Computed values

beta-AlGaO3 by PBE → energy of mixing from Al2O3 and Ga2O3 in the C2/m structure -6.753 meV/atom